Simulation summary

[SCAN] Ga2AlP3 in Imm2, (100) surface, 5.8 Å film: calculated band gap = 0.65 eV
[DFT (PBEsol)] rhombohedral CdSnO3 (remark: doubtful): hole mass (harmonic mean over directions) = 2.588 m_e
[DFT (PBE)] Zr2NbN3 in #71, (010) slab, 4.5 Å thick (remark: doubtful): density of states within about 0.2 eV of the Fermi level = 0.519 states/eV per atom
[DFT (PBEsol)] HfGeSi2O8 in #119: volume = 10.2 Å³/atom